First-principles data

CsLiSnF₆ (F4̄3m, cubic) by r²SCAN+rVV10 => magnetic moment 0.00 μB per atom
Ca₂Cr₅O₁₀ (C2/m, monoclinic) by r²SCAN+U (remark: the magnetic order is undecided) => magnetic moment 0.47 μB per atom
CoBC₄N₄ (P4₂/mmc, tetragonal) by r²SCAN => magnetic moment 0.00 μB per atom
UO₂(OH) (I4/m, tetragonal) by r²SCAN+U => magnetic moment 0.00 μB per atom